First-principles data

## AlB2-type tantalum diboride
DFT-PBE results
electronic DOS in a window of about ±0.2 eV centered on the Fermi energy: 0.339 states/eV per atom
mean Fermi speed: 8.577 10⁵ m/s
direction-averaged Drude plasma frequency: 9.009 eV
ω_p (basal plane): 8.871 eV
unscreened plasma frequency along c: 9.279 eV
ρ_0λ averaged over transport directions: 5.822 10⁻¹⁶ Ω m²

## TaHf2V2N5 [R3m, #160], at 4 gigapascals
revTPSS results
electronic DOS in a window of about ±0.2 eV centered on the Fermi energy: 0.601 states/eV per atom

## Fe2CoNi [P4/mmm, #123]
DFT (LDA) results
electronic DOS in a window of about ±0.2 eV centered on the Fermi energy: 1.249 states/eV per atom
spin polarisation of the electronic states near the Fermi level: -73.33 %
maximum local spin moment: 2.584 μB

## ZrTiSe4 [P-4m2]
AM05 results
remark: doubtful
electronic DOS in a window of about ±0.2 eV centered on the Fermi energy: 0.123 states/eV per atom

## IrCo [R-3m, #166], -2.25% biaxial strain parallel to (0001)
DFT-PBE results
remark: not the ground state
electronic DOS in a window of about ±0.2 eV centered on the Fermi energy: 1.419 states/eV per atom
mean Fermi speed: 3.799 10⁵ m/s
spin polarisation of the electronic states near the Fermi level: -6.95 %
maximum local spin moment: 1.497 μB
strain energy per atom: 28.43 meV atom⁻¹
mean in-plane stress σ_∥ (positive = tensile): -16.45 GPa

## AgCuGeTe3 [Cm, #8]
DFT-PBE results
electronic DOS in a window of about ±0.2 eV centered on the Fermi energy: 0.209 states/eV per atom
modulus of rigidity (Hill average): 15.89 GPa
Young's modulus (Voigt–Reuss–Hill average): 42.42 GPa

## TiWAl6 [C2/m]
optB88-vdW results
electronic DOS in a window of about ±0.2 eV centered on the Fermi energy: 0.225 states/eV per atom

## In (indium metal) [Im-3m, #229]
rSCAN results
electronic DOS in a window of about ±0.2 eV centered on the Fermi energy: 0.442 states/eV per atom
mean Fermi speed: 15.96 10⁵ m/s

## Hf2ZrAl [Pmm2], +1.6% biaxial strain in the (010) plane, other dimensions held
DFT-PBEsol results
electronic DOS in a window of about ±0.2 eV centered on the Fermi energy: 0.898 states/eV per atom
mean Fermi speed: 2.640 10⁵ m/s
strain energy per atom: 6.987 meV atom⁻¹
mean in-plane stress σ_∥ (positive = tensile): 3.611 GPa

## TaSe2 (tantalum(IV) selenide), nanosheet
DFT-PBE results
electronic DOS in a window of about ±0.2 eV centered on the Fermi energy: 0.595 states/eV per atom
average in-plane Young's modulus of the sheet: 76.65 N/m

## Re2Se3Te [P3m1, #156]
rev-vdW-DF2 results
electronic DOS in a window of about ±0.2 eV centered on the Fermi energy: 0.907 states/eV per atom

## SrCdSn2 [Amm2]
DFT-PBEsol results
electronic DOS in a window of about ±0.2 eV centered on the Fermi energy: 0.379 states/eV per atom
mean Fermi speed: 7.033 10⁵ m/s

## HfVN2 [P4/mmm]
WC results
electronic DOS in a window of about ±0.2 eV centered on the Fermi energy: 0.706 states/eV per atom
mean Fermi speed: 4.106 10⁵ m/s

## TaNbRu6 [P4/mmm, #123], +1.5% biaxial strain parallel to (100)
DFT-PBE results
electronic DOS in a window of about ±0.2 eV centered on the Fermi energy: 1.168 states/eV per atom

## WAlN2 [P3m1, #156], +1.2% biaxial strain parallel to (0001)
DFT (r2SCAN) results
electronic DOS in a window of about ±0.2 eV centered on the Fermi energy: 0.666 states/eV per atom
mean Fermi speed: 2.358 10⁵ m/s
strain energy per atom: 4.521 meV atom⁻¹
mean in-plane stress σ_∥ (positive = tensile): 5.588 GPa

## RuCo3Si4 [R3, #146], +2% biaxial strain parallel to (0001)
DFT-PBE results
electronic DOS in a window of about ±0.2 eV centered on the Fermi energy: 0.615 states/eV per atom
spin polarisation of the electronic states near the Fermi level: -52.19 %
maximum local spin moment: 0.285 μB
strain energy per atom: 10.23 meV atom⁻¹
mean in-plane stress σ_∥ (positive = tensile): 6.802 GPa

## La2RuAlO6 [P4/mmm, #123]
RPBE results
electronic DOS in a window of about ±0.2 eV centered on the Fermi energy: 0.281 states/eV per atom

## B32 LiGa
DFT-PBEsol results
electronic DOS in a window of about ±0.2 eV centered on the Fermi energy: 0.181 states/eV per atom
mean Fermi speed: 5.035 10⁵ m/s

## Pt3NiGe2Si2 [Pm, #6]
DFT-PBE results
electronic DOS in a window of about ±0.2 eV centered on the Fermi energy: 0.275 states/eV per atom

## RuB4 (ruthenium tetraboride) [Pnnm, #58], at 6 gigapascals
DFT-PBE results
electronic DOS in a window of about ±0.2 eV centered on the Fermi energy: 0.246 states/eV per atom

## Au2Sn [P6_3/mmc, #194]
DFT (LDA) results
electronic DOS in a window of about ±0.2 eV centered on the Fermi energy: 0.347 states/eV per atom

## Cu5NiSn2 [Amm2, #38]
DFT (LDA) results
electronic DOS in a window of about ±0.2 eV centered on the Fermi energy: 0.398 states/eV per atom

## SrBaRu2O6 [Fm-3m, #225], -4.5% biaxial strain parallel to (001)
AM05 results
electronic DOS in a window of about ±0.2 eV centered on the Fermi energy: 0.719 states/eV per atom
maximum local spin moment: 0.000 μB

## YSe (yttrium monoselenide) [Fm-3m, #225], keeping the YTe lattice
DFT (r2SCAN) results
electronic DOS in a window of about ±0.2 eV centered on the Fermi energy: 0.664 states/eV per atom
mean Fermi speed: 6.686 10⁵ m/s

## Nb2SnMoS8, nanosheet, uniaxial strain ε_xx = +1.6%, x ∥ shortest lattice vector
DFT-PBEsol results
electronic DOS in a window of about ±0.2 eV centered on the Fermi energy: 0.429 states/eV per atom
strain energy per atom: 1.822 meV atom⁻¹
uniaxial stress (tension positive): 0.992 N/m

## B2 LuAu, +1% biaxial strain parallel to (001)
DFT-PBEsol results
electronic DOS in a window of about ±0.2 eV centered on the Fermi energy: 0.486 states/eV per atom
mean Fermi speed: 7.102 10⁵ m/s
mean in-plane stress σ_∥ (positive = tensile): 0.426 GPa

## CuPt-type Ga2AsSb, [0001] axis strained by -1.5%, remaining dimensions unchanged
DFT-PBE results
electronic DOS in a window of about ±0.2 eV centered on the Fermi energy: 0.028 states/eV per atom
strain energy per atom: 2.191 meV atom⁻¹
uniaxial stress (+ tensile, − compressive): -1.741 GPa

## TeMoO6 [Amm2, #38], at 6 gigapascals
DFT-PBEsol results
remark: doubtful
electronic DOS in a window of about ±0.2 eV centered on the Fermi energy: 0.065 states/eV per atom

## Sn3Ge5 [Cm, #8], under +2.25% shear between [010] and [100]
DFT-PBEsol results
electronic DOS in a window of about ±0.2 eV centered on the Fermi energy: 0.157 states/eV per atom

## NaCuVN2 [P-4m2, #115]
DFT (r2SCAN) results
electronic DOS in a window of about ±0.2 eV centered on the Fermi energy: 0.229 states/eV per atom
spin polarisation of the electronic states near the Fermi level: 90.69 %
maximum local spin moment: 1.119 μB

## InAlO3 [Pm-3m, #221]
DFT-PBEsol results
remark: doubtful
electronic DOS in a window of about ±0.2 eV centered on the Fermi energy: 0.262 states/eV per atom

## hexagonal nickel monoselenide [P6_3/mmc, #194]
SCAN results
electronic DOS in a window of about ±0.2 eV centered on the Fermi energy: 0.632 states/eV per atom